DFT results

crystal  symmetry  theory  resistivity from phonons at 300 K (in the basal plane) [μΩ cm]  resistivity from phonons at 300 K (along c) [μΩ cm]  electron-phonon coupling constant λ  electrons' mean free path at 300 K [nm]
Ti3ZnN  P63/mmc  r²SCAN  34.70  14.60  0.152  10.95